* InGa15N16 (P3m1), (10-10) surface, against: water: DD-RSH-CAM, with the vacuum from r2SCAN IP (DD-RSH-CAM) 6.53 eV, depth of the DD-RSH-CAM conduction band minimum below the vacuum level 3.14 eV